trigonal rubidium lithium manganese oxide RbLiMnO2 in P3m1, No. 156 was studied in DFT (r2SCAN), where its magnetic moment per atom equals 0.00 μB per atom.
monoclinic sodium rhodium fluoride Na3RhF6 in P2_1/c, No. 14 was studied in DFT (PBEsol), where its magnetic moment per atom equals 0.00 μB per atom.
Within r²SCAN+U+rVV10, orthorhombic V2Li7O2Br9 in Immm, No. 71 is found to have a magnetic moment per atom of 0.00 μB per atom.
Within r²SCAN+U, BaNiCoO4 in R-3 is found to have a magnetic moment per atom of 0.00 μB per atom.
Within DFT (r2SCAN), ε-Cu3Sb in Pmmn, No. 59 is found to have a magnetic moment per atom of 0.00 μB per atom.
Within r²SCAN+rVV10, orthorhombic Na2SiO3 in Cmc2_1, No. 36 is found to have a magnetic moment per atom of 0.00 μB per atom.
tetragonal sodium plutonium oxide Na4PuO5 in I4/m, No. 87 was studied in DFT (r2SCAN), where its magnetic moment per atom equals 0.20 μB per atom.
LaAcF6 in P21/m was studied in DFT (PBEsol), where its magnetic moment per atom equals 0.00 μB per atom.